Simulation summary

NbV(BO₃)₂ (P-1)
functional: r2SCAN+U
largest atomic magnetic moment: 2.25 μ_B
μ_0M_s: 0.00 T
energy of the lowest non-ferromagnetic order relative to the ferromagnetic state: -4 meV per magnetic atom

calcite-type iron(III) borate
functional: r2SCAN+U
largest atomic magnetic moment: 4.05 μ_B
μ_0M_s: 0.00 T
energy of the lowest non-ferromagnetic order relative to the ferromagnetic state: -111 meV per magnetic atom
measured: ordered moment 4.7 μB (for Fe, 77 K), saturation magnetisation 0.0115 T (300 K)

MnSbOF₅ (P1)
functional: r2SCAN+U
largest atomic magnetic moment: 4.09 μ_B
μ_0M_s: 0.00 T
energy of the lowest non-ferromagnetic order relative to the ferromagnetic state: -7 meV per magnetic atom

NaAlVO₄ (Cmc2₁)
functional: r2SCAN+U
largest atomic magnetic moment: 0.72 μ_B
μ_0M_s: 0.00 T
energy of the lowest non-ferromagnetic order relative to the ferromagnetic state: -33.8 meV per magnetic atom

CrRuO₄ (P2/c)
functional: r2SCAN+U
largest atomic magnetic moment: 2.25 μ_B
μ_0M_s: 0.00 T
energy of the lowest non-ferromagnetic order relative to the ferromagnetic state: -221 meV per magnetic atom

CsV4Sb12 (Im-3)
functional: DFT-r2SCAN
largest atomic magnetic moment: 2.25 μ_B
μ_0M_s: 0.00 T
absolute spin polarisation at the Fermi level: 0.0 %
energy of the lowest non-ferromagnetic order relative to the ferromagnetic state: -5 meV per magnetic atom

Fe₃SnSb₂ (Cmmm)
functional: DFT-PBEsol
largest atomic magnetic moment: 1.65 μ_B
μ_0M_s: 0.00 T
absolute spin polarisation at the Fermi level: 0.0 %
energy of the lowest non-ferromagnetic order relative to the ferromagnetic state: -44 meV per magnetic atom

RbMn₄As₃ (P4/mmm)
functional: DFT-PBE
largest atomic magnetic moment: 3.41 μ_B
μ_0M_s: 0.00 T
absolute spin polarisation at the Fermi level: 0.0 %
energy of the lowest non-ferromagnetic order relative to the ferromagnetic state: -99 meV per magnetic atom